First-principles data

Within PBEsol, ScAl₃C₃ (No. 194) (+1% uniaxial strain parallel to [0001]) is found to have an energy difference ΔE with respect to the unstrained lattice of 0.971 meV per atom and a uniaxial stress (tension positive) of 2.813 GPa.
Within MACE-MPA-0 (machine-learned potential), In₄Ga₃AlN₈ (No. 81) (+3% biaxial strain in (001), no Poisson relaxation) is found to have an energy difference ΔE with respect to the unstrained lattice of 20.87 meV per atom and a mean biaxial stress (tension positive) of 7.784 GPa.
Within rigid-ion Morse (force field), BST50 (BaSrTi₂O₆) (No. 6) (+0.8% biaxial strain parallel to (100)) (remark: doubtful) is found to have an energy difference ΔE with respect to the unstrained lattice of 1.110 meV per atom and a mean biaxial stress (tension positive) of 1.754 GPa.
Ba₂NbSnO₆ (No. 123) (-0.8% biaxial strain parallel to (110)) was studied in PET-OMat-S (machine-learned potential), where its energy difference ΔE with respect to the unstrained lattice equals 1.396 meV per atom and its mean biaxial stress (tension positive) equals -1.891 GPa.